Calculated properties

Crystal  System  Method  Remark  Result
perovskite-type BaTiO<sub>3</sub> with 2 Nb on the Ti sublattice and 1 vacancy on the Ba sublattice per 8 formula units  lowest-energy arrangement identified, zero stress, space group Cm (No. 8)  DFT (PBEsol)  not checked against measurements  lowest optical phonon frequency ω(Γ) for the 39-atom cell with no LO-TO correction 92 cm⁻¹; frequency of the highest zone-center optical mode (39 atoms per cell, no LO/TO splitting) 813 cm⁻¹
perovskite SrTiO3 with 4 Ca for Sr in 8 formula units  one quasi-random cell, (111) film at 0% biaxial strain, space group P1  DFT (PBEsol)  not checked against measurements  lowest optical phonon frequency ω(Γ) for the 40-atom cell with no LO-TO correction 38 cm⁻¹; frequency of the highest zone-center optical mode (40 atoms per cell, no LO/TO splitting) 813 cm⁻¹
TiO<sub>2</sub> in the rutile structure with Y on 2 of the Ti sites and 1 O site left vacant in 12 formula units  most stable of the arrangements considered, mechanically free, symmetry Pm  DFT (PBEsol)  not checked against measurements; the rutile cell can't hold a distortion that may lower it; its symmetry isn't settled; a negative frequency is imaginary  lowest optical phonon frequency ω(Γ) for the 35-atom cell with no LO-TO correction -14 cm⁻¹; frequency of the highest zone-center optical mode (35 atoms per cell, no LO/TO splitting) 834 cm⁻¹
SrHfO<sub>3</sub> perovskite  coherent (110) layer, biaxial misfit strain u<sub>m</sub> = +2%, Pnma phase  DFT (PBEsol)  not checked against measurements  lowest optical phonon frequency ω(Γ) for the 20-atom cell with no LO-TO correction 87 cm⁻¹; frequency of the highest zone-center optical mode (20 atoms per cell, no LO/TO splitting) 787 cm⁻¹
NaCl-type MgO with 2 Be substituted for Mg per 16 formula units  pseudomorphic (001) film on NbN, one SQS supercell, P1 symmetry  DFT (PBEsol)  not checked against measurements  lowest optical phonon frequency ω(Γ) for the 32-atom cell with no LO-TO correction 148 cm⁻¹; frequency of the highest zone-center optical mode (32 atoms per cell, no LO/TO splitting) 871 cm⁻¹
anatase TiO2 with 1 Si for Ti in 16 formula units  stress-free, space group P-4m2  DFT (PBEsol)  not checked against measurements  lowest optical phonon frequency ω(Γ) for the 48-atom cell with no LO-TO correction 70 cm⁻¹; frequency of the highest zone-center optical mode (48 atoms per cell, no LO/TO splitting) 819 cm⁻¹
SrTiO<sub>3</sub> perovskite with 1 Ti on Sr sites and 1 strontium vacancy per 8 f.u.  minimum-energy configuration among those examined, symmetry P1, at zero applied stress  DFT (PBEsol)  not checked against measurements; functionals give different space groups  lowest optical phonon frequency ω(Γ) for the 39-atom cell with no LO-TO correction 74 cm⁻¹; frequency of the highest zone-center optical mode (39 atoms per cell, no LO/TO splitting) 833 cm⁻¹
TiO<sub>2</sub> in the rutile structure with Al on 2 of the Ti sites and 1 O site left vacant in 8 formula units  lowest arrangement found, (110) film strained 50% of the way to the lattice of IrO2, space group Cm  DFT (PBEsol)  not checked against measurements  lowest optical phonon frequency ω(Γ) for the 23-atom cell with no LO-TO correction 59 cm⁻¹; frequency of the highest zone-center optical mode (23 atoms per cell, no LO/TO splitting) 841 cm⁻¹
perovskite SrHfO3 with 1 Y for Hf and 1 F for O in 8 formula units  lowest arrangement found, stress-free, space group P1  DFT (PBEsol)  not checked against measurements  lowest optical phonon frequency ω(Γ) for the 40-atom cell with no LO-TO correction 61 cm⁻¹; frequency of the highest zone-center optical mode (40 atoms per cell, no LO/TO splitting) 795 cm⁻¹
layered perovskite Sr<sub>3</sub>Ti<sub>2</sub>O<sub>7</sub> (Ruddlesden-Popper) with 1 La in place of Sr and 1 Sc in place of Ti for every 2 formula units  minimum-energy configuration among those examined, symmetry P1, at zero applied stress  DFT (PBEsol)  not checked against measurements  lowest optical phonon frequency ω(Γ) for the 24-atom cell with no LO-TO correction 53 cm⁻¹; frequency of the highest zone-center optical mode (24 atoms per cell, no LO/TO splitting) 810 cm⁻¹
Mg-doped rutile TiO<sub>2</sub> with 1 Mg replacing Ti and 2 interstitial H per 8 formula units  lowest-energy arrangement identified, zero stress, space group Cm (No. 8)  DFT (PBEsol)  not checked against measurements  lowest optical phonon frequency ω(Γ) for the 26-atom cell with no LO-TO correction 65 cm⁻¹; frequency of the highest zone-center optical mode (26 atoms per cell, no LO/TO splitting) 3212 cm⁻¹
a (100) superlattice of rutile TiO2 and HfO2  1 and 3 cation planes in turn, stress-free, space group P2  DFT (PBEsol)  not checked against measurements  lowest optical phonon frequency ω(Γ) for the 24-atom cell with no LO-TO correction 74 cm⁻¹; frequency of the highest zone-center optical mode (24 atoms per cell, no LO/TO splitting) 807 cm⁻¹
superlattice built from repeated rutile TiO<sub>2</sub>/SiO<sub>2</sub> (101) bilayers  1 + 3 cation layers per period, relaxed at zero stress, P21  DFT (PBEsol)  not checked against measurements  lowest optical phonon frequency ω(Γ) for the 48-atom cell with no LO-TO correction 96 cm⁻¹; frequency of the highest zone-center optical mode (48 atoms per cell, no LO/TO splitting) 922 cm⁻¹
rutile TiO2 with 1 Sn for Ti in 8 formula units  (001) film at 0% biaxial strain, space group C2/m  DFT (PBEsol)  not checked against measurements  lowest optical phonon frequency ω(Γ) for the 24-atom cell with no LO-TO correction 36 cm⁻¹; frequency of the highest zone-center optical mode (24 atoms per cell, no LO/TO splitting) 788 cm⁻¹
8-formula-unit CaTiO<sub>3</sub> perovskite supercell with 1 Al substituted for Ti and 1 F for O  minimum-energy configuration among those examined, symmetry P1, at zero applied stress  DFT (PBEsol)  not checked against measurements  lowest optical phonon frequency ω(Γ) for the 40-atom cell with no LO-TO correction 80 cm⁻¹; frequency of the highest zone-center optical mode (40 atoms per cell, no LO/TO splitting) 805 cm⁻¹
perovskite SrTiO3 with 1 In for Ti and 1 F for O in 4 formula units  lowest arrangement found, stress-free, space group P1  DFT (PBEsol)  not checked against measurements  lowest optical phonon frequency ω(Γ) for the 20-atom cell with no LO-TO correction 60 cm⁻¹; frequency of the highest zone-center optical mode (20 atoms per cell, no LO/TO splitting) 792 cm⁻¹
layered perovskite Sr<sub>2</sub>TiO<sub>4</sub> (Ruddlesden-Popper) with 2 La in place of Sr and 2 Al in place of Ti for every 4 formula units  lowest arrangement found, stress-free, space group Pmma  DFT (PBEsol)  not checked against measurements  lowest optical phonon frequency ω(Γ) for the 28-atom cell with no LO-TO correction 57 cm⁻¹; frequency of the highest zone-center optical mode (28 atoms per cell, no LO/TO splitting) 784 cm⁻¹
Sr<sub>3</sub>Ti<sub>2</sub>O<sub>7</sub>:Pb (Ruddlesden-Popper structure, 1 Pb in place of Sr per 2 f.u.)  unstressed P1 phase  DFT (PBEsol)  not checked against measurements  lowest optical phonon frequency ω(Γ) for the 24-atom cell with no LO-TO correction 61 cm⁻¹; frequency of the highest zone-center optical mode (24 atoms per cell, no LO/TO splitting) 810 cm⁻¹
perovskite CaHfO3  (111) film at 0% biaxial strain, space group P21/c  DFT (PBEsol)  not checked against measurements  lowest optical phonon frequency ω(Γ) for the 20-atom cell with no LO-TO correction 80 cm⁻¹; frequency of the highest zone-center optical mode (20 atoms per cell, no LO/TO splitting) 787 cm⁻¹
NaCl-type MgO with 4 Be substituted for Mg per 16 formula units  single SQS, (001) film under 0% biaxial strain, space group P1  DFT (PBEsol)  not checked against measurements  lowest optical phonon frequency ω(Γ) for the 32-atom cell with no LO-TO correction 168 cm⁻¹; frequency of the highest zone-center optical mode (32 atoms per cell, no LO/TO splitting) 946 cm⁻¹
perovskite BaTiO<sub>3</sub>:Hf (1 Hf_Ti per 8 f.u.)  unstressed R3m structure  DFT (PBEsol)  not checked against measurements  lowest optical phonon frequency ω(Γ) for the 40-atom cell with no LO-TO correction 94 cm⁻¹; frequency of the highest zone-center optical mode (40 atoms per cell, no LO/TO splitting) 793 cm⁻¹
Zr-substituted anatase TiO<sub>2</sub> (5 Zr on Ti sites per 8 formula units)  one SQS supercell relaxed to zero stress, P2 symmetry  DFT (PBEsol)  not checked against measurements  lowest optical phonon frequency ω(Γ) for the 24-atom cell with no LO-TO correction 45 cm⁻¹; frequency of the highest zone-center optical mode (24 atoms per cell, no LO/TO splitting) 818 cm⁻¹
perovskite SrTiO3 with 1 Zr for Ti in 4 formula units  (110) film at 0% biaxial strain, space group P1  DFT (PBEsol)  not checked against measurements; for one orientation of the dopants  lowest optical phonon frequency ω(Γ) for the 20-atom cell with no LO-TO correction 38 cm⁻¹; frequency of the highest zone-center optical mode (20 atoms per cell, no LO/TO splitting) 820 cm⁻¹
perovskite NaTaO3  stress-free, space group Pnma  DFT (PBEsol)  not checked against measurements  lowest optical phonon frequency ω(Γ) for the 20-atom cell with no LO-TO correction 59 cm⁻¹; frequency of the highest zone-center optical mode (20 atoms per cell, no LO/TO splitting) 938 cm⁻¹
SrZrO<sub>3</sub> perovskite  coherent (001) layer, biaxial misfit strain u<sub>m</sub> = +1%, Pnma phase  DFT (PBEsol)  not checked against measurements  lowest optical phonon frequency ω(Γ) for the 20-atom cell with no LO-TO correction 87 cm⁻¹; frequency of the highest zone-center optical mode (20 atoms per cell, no LO/TO splitting) 766 cm⁻¹
rutile TiO<sub>2</sub> supercell (8 formula units) with 1 La and 1 P substituting for Ti atoms  minimum-energy configuration among those examined, symmetry P1, at zero applied stress  DFT (PBEsol)  not checked against measurements; the rutile cell is partly reconstructed  lowest optical phonon frequency ω(Γ) for the 24-atom cell with no LO-TO correction 73 cm⁻¹; frequency of the highest zone-center optical mode (24 atoms per cell, no LO/TO splitting) 1096 cm⁻¹
perovskite BaTiO<sub>3</sub>:Ca (1 Ca_Ba per 8 f.u.)  stress-free, space group Cm  DFT (PBEsol)  not checked against measurements; functionals give different space groups  lowest optical phonon frequency ω(Γ) for the 40-atom cell with no LO-TO correction 78 cm⁻¹; frequency of the highest zone-center optical mode (40 atoms per cell, no LO/TO splitting) 781 cm⁻¹
superlattice built from repeated rutile TiO<sub>2</sub>/HfO<sub>2</sub> (110) bilayers  Pm structure, 1/1 cation layers per period, no external stress  DFT (PBEsol)  not checked against measurements  lowest optical phonon frequency ω(Γ) for the 24-atom cell with no LO-TO correction 20 cm⁻¹; frequency of the highest zone-center optical mode (24 atoms per cell, no LO/TO splitting) 825 cm⁻¹
anatase TiO2 with 3 Sc for Ti and 1 interstitial Sc in 12 formula units  lowest arrangement found, stress-free, space group P1  DFT (PBEsol)  not checked against measurements  lowest optical phonon frequency ω(Γ) for the 37-atom cell with no LO-TO correction 88 cm⁻¹; frequency of the highest zone-center optical mode (37 atoms per cell, no LO/TO splitting) 830 cm⁻¹
TiO<sub>2</sub> in the rutile structure with Sc on 2 of the Ti sites and 1 O site left vacant in 8 formula units  (101) film strained to lattice-match IrO<sub>2</sub>, minimum-energy configuration among those sampled, P1 space group  DFT (PBEsol)  not checked against measurements  lowest optical phonon frequency ω(Γ) for the 23-atom cell with no LO-TO correction 89 cm⁻¹; frequency of the highest zone-center optical mode (23 atoms per cell, no LO/TO splitting) 840 cm⁻¹
perovskite-type SrHfO<sub>3</sub> with 1 Ca on the Hf sublattice and 1 vacancy on the O sublattice per 8 formula units  minimum-energy configuration among those examined, symmetry P1, at zero applied stress  DFT (PBEsol)  not checked against measurements  lowest optical phonon frequency ω(Γ) for the 39-atom cell with no LO-TO correction 41 cm⁻¹; frequency of the highest zone-center optical mode (39 atoms per cell, no LO/TO splitting) 811 cm⁻¹
Be-substituted anatase TiO<sub>2</sub> with 1 Be on the Ti sublattice and 1 vacancy on the O sublattice per 12 f.u.  lowest-energy arrangement identified, zero stress, space group Cm (No. 8)  DFT (PBEsol)  not checked against measurements  lowest optical phonon frequency ω(Γ) for the 35-atom cell with no LO-TO correction 79 cm⁻¹; frequency of the highest zone-center optical mode (35 atoms per cell, no LO/TO splitting) 892 cm⁻¹